Computed values

1. orthorhombic scandium sesquitelluride (space group Fddd, orthorhombic), for T = 600 K: r2SCAN+rVV10 frequency below which phonons contribute 50% of κL 35 cm-1, frequency below which phonons contribute 90% of κL 82 cm-1
2. monoclinic BiScS3 (space group P2_1/m, monoclinic), for T = 300 K: r2SCAN+rVV10 frequency below which phonons contribute 50% of κL 34 cm-1, frequency below which phonons contribute 90% of κL 162 cm-1
3. Tm2Ge2O7 (space group P41212), at 300 K: r2SCAN frequency below which phonons contribute 50% of κL 55 cm-1, frequency below which phonons contribute 90% of κL 97 cm-1
4. Tl2Au4S3 (space group Pmmn), at 300 K: r2SCAN frequency below which phonons contribute 50% of κL 23 cm-1, frequency below which phonons contribute 90% of κL 105 cm-1
5. trigonal Mg2MnF6 (space group P-31m, trigonal), for T = 300 K: r2SCAN+U frequency below which phonons contribute 50% of κL 89 cm-1, frequency below which phonons contribute 90% of κL 235 cm-1
6. monoclinic GaCrO3 (space group C2/c, monoclinic), for T = 300 K: r2SCAN+U frequency below which phonons contribute 50% of κL 75 cm-1, frequency below which phonons contribute 90% of κL 192 cm-1
7. monoclinic mercuric molybdate (space group C2/c, monoclinic), for T = 600 K: r2SCAN frequency below which phonons contribute 50% of κL 45 cm-1, frequency below which phonons contribute 90% of κL 463 cm-1
8. trigonal BaBi2O6 (space group P-31m, trigonal), for T = 300 K: r2SCAN frequency below which phonons contribute 50% of κL 49 cm-1, frequency below which phonons contribute 90% of κL 196 cm-1
9. Dy3Au3Sb4 (space group I-43d), at 300 K: r2SCAN frequency below which phonons contribute 50% of κL 25 cm-1, frequency below which phonons contribute 90% of κL 69 cm-1
10. stannite CuZn2InS4, for T = 600 K: r2SCAN frequency below which phonons contribute 50% of κL 42 cm-1, frequency below which phonons contribute 90% of κL 79 cm-1
11. trigonal AlSnSbO6 (space group P-31c, trigonal), for T = 300 K: r2SCAN frequency below which phonons contribute 50% of κL 88 cm-1, frequency below which phonons contribute 90% of κL 229 cm-1
12. AgCuPO4 (space group I-4), at 300 K: r2SCAN frequency below which phonons contribute 50% of κL 46 cm-1, frequency below which phonons contribute 90% of κL 179 cm-1
13. Cs2MnTiSe4 (space group Fddd), at 300 K: r2SCAN+rVV10 frequency below which phonons contribute 50% of κL 33 cm-1, frequency below which phonons contribute 90% of κL 137 cm-1
14. monoclinic RbAuBr2Cl2 (space group C2/c, monoclinic), for T = 300 K: r2SCAN+rVV10 frequency below which phonons contribute 50% of κL 21 cm-1, frequency below which phonons contribute 90% of κL 54 cm-1
15. monoclinic Fe3Ga4 (space group C2/m, monoclinic), for T = 300 K: r2SCAN frequency below which phonons contribute 50% of κL 45 cm-1, frequency below which phonons contribute 90% of κL 163 cm-1
16. Rb2W3O9(TeO3) (space group P31c), at 300 K: r2SCAN frequency below which phonons contribute 50% of κL 62 cm-1, frequency below which phonons contribute 90% of κL 292 cm-1
17. Ca3Si2O7 (space group P21/c), at 300 K: r2SCAN frequency below which phonons contribute 50% of κL 55 cm-1, frequency below which phonons contribute 90% of κL 247 cm-1
18. Tb2CuGe4O12 (space group P-1), at 600 K: r2SCAN frequency below which phonons contribute 50% of κL 50 cm-1, frequency below which phonons contribute 90% of κL 223 cm-1
19. Ba3Sr3As4P2 (space group P-62m), at 600 K: r2SCAN+rVV10 frequency below which phonons contribute 50% of κL 44 cm-1, frequency below which phonons contribute 90% of κL 96 cm-1
20. monoclinic ZrVSi2O7 (space group C2, monoclinic), for T = 600 K: r2SCAN+U frequency below which phonons contribute 50% of κL 72 cm-1, frequency below which phonons contribute 90% of κL 303 cm-1
21. ilmenite-type MnSnO3 (space group R-3), at 300 K: r2SCAN+U frequency below which phonons contribute 50% of κL 62 cm-1, frequency below which phonons contribute 90% of κL 167 cm-1
22. rhombohedral hafnium(IV) selenite (space group R3, rhombohedral), for T = 300 K: r2SCAN+rVV10 frequency below which phonons contribute 50% of κL 47 cm-1, frequency below which phonons contribute 90% of κL 198 cm-1
23. monoclinic tellurium(IV) oxide (space group C2, monoclinic), for T = 300 K: r2SCAN frequency below which phonons contribute 50% of κL 50 cm-1, frequency below which phonons contribute 90% of κL 332 cm-1
24. cubic TaW (space group Fd-3m, cubic), for T = 600 K: r2SCAN frequency below which phonons contribute 50% of κL 112 cm-1, frequency below which phonons contribute 90% of κL 161 cm-1